Computed values

Compound & System & Method & Remark & Shortest bond length Sn-O [Å] & Longest bond length Sn-O [Å] & Bond length Sn-O (to the adsorbate) [Å] \\
\hline
hydroxylated rutile SnO2(110), with 4.7 terminal OH and 4.7 bridging OH per nm² & surface Sn atom (bonded to 5 O, and to O of the adsorbate; 1.9 Å below the adsorbate-free surface's top heavy atom) beside the adsorbed product of the step OH* + H2O2 → OOH* + H2O, coverage 0.78 per nm² & r2SCAN+rVV10 & the product may have lower forms & 2.06 & 2.09 & 2.05 \\